We ran r2SCAN+rVV10 on Sr3Ga3N5 (space group P-1) and found that its bulk modulus is 106 GPa. When Sc3MgAl (space group Cmcm) is calculated with r2SCAN+rVV10, the bulk modulus is 64 GPa. When PbSrO2 (space group No. 11) is calculated with r2SCAN+rVV10, the bulk modulus is 32 GPa. When In8Ag (space group No. 139) is calculated with GGA-PBEsol, the bulk modulus is 49 GPa. When CdK3B5O10 (space group No. 14) is calculated with r²SCAN, the bulk modulus is 27 GPa. When Ti5CO2N2 (space group No. 166) is calculated with r²SCAN, the bulk modulus is 252 GPa. When TaBe3 (space group R-3m) is calculated with LDA, the bulk modulus is 179 GPa. We ran r²SCAN on YSc2Mg2 (space group I4/mmm) and found that its bulk modulus is 49 GPa. We ran r²SCAN on Ba3Ga2O6 (space group P21/c) and found that its bulk modulus is 61 GPa. When Sb4Se3 (space group No. 166) is calculated with r2SCAN+D4, the bulk modulus is 33 GPa. We ran r²SCAN on Ta2YN4 (space group No. 63) and found that its bulk modulus is 268 GPa. We ran r²SCAN on LiAlTe2 (space group I-42d) and found that its bulk modulus is 30 GPa. We ran r²SCAN on Fe7Ga6 (space group R-3m) and found that its bulk modulus is 128 GPa. When CuLaTeS (space group No. 14) is calculated with r2SCAN+rVV10, the bulk modulus is 69 GPa. We ran r²SCAN on V2PdO6 (space group No. 2) and found that its bulk modulus is 68 GPa. We ran r²SCAN on SnRh2K (space group No. 194) and found that its bulk modulus is 55 GPa. When Ca3Au5 (space group P-62m) is calculated with r²SCAN, the bulk modulus is 68 GPa. When ThTl2Se3 (space group No. 11) is calculated with r2SCAN+rVV10, the bulk modulus is 32 GPa. When MnLiB2O5 (space group No. 14) is calculated with r2SCAN+U, the bulk modulus is 66 GPa. We ran r²SCAN on Pt5Ge (space group No. 65) and found that its bulk modulus is 239 GPa. When Ni3B (space group No. 62) is calculated with r2SCAN+rVV10, the bulk modulus is 259 GPa. When Mg6LaGe2 (space group No. 12) is calculated with r²SCAN, the bulk modulus is 49 GPa. We ran r²SCAN on Os2Ta3 (space group No. 35) and found that its bulk modulus is 289 GPa. When RuCu3O6 (space group No. 148) is calculated with r²SCAN, the bulk modulus is 172 GPa.